Within GGA-PBEsol, InAl2BP4 (R3m) (at 4 GPa) is found to have a relative change in volume ΔV/V<sub>0</sub> of -4.177 %. Ga<sub>2</sub>In<sub>2</sub>PAs<sub>3</sub> (R3m) (at 2 GPa) was studied in r²SCAN, where its relative change in volume ΔV/V<sub>0</sub> equals -2.831 %. Zn<sub>2</sub>CdBe<sub>2</sub>S<sub>5</sub> (R3m) (at 8 GPa) was studied in r²SCAN, where its relative change in volume ΔV/V<sub>0</sub> equals -8.325 %. In3Ga2As4Sb (R3m) (at 3 GPa) was studied in r²SCAN, where its relative change in volume ΔV/V<sub>0</sub> equals -4.625 %. CuAu-ordered Ga<sub>0.5</sub>Al<sub>0.5</sub>N (at 2.5 GPa) was studied in r²SCAN, where its relative change in volume ΔV/V<sub>0</sub> equals -1.193 %. Within r²SCAN, ordered Sn<sub>0.25</sub>Si<sub>0.75</sub> (P-4m2) (at 1 GPa) is found to have a relative change in volume ΔV/V<sub>0</sub> of -1.232 %. Ti2Co (I4/mmm) (at 2 GPa) was studied in r²SCAN, where its relative change in volume ΔV/V<sub>0</sub> equals -1.402 %. Si3C (P3m1) (at 10 GPa) was studied in r²SCAN, where its relative change in volume ΔV/V<sub>0</sub> equals -7.232 %.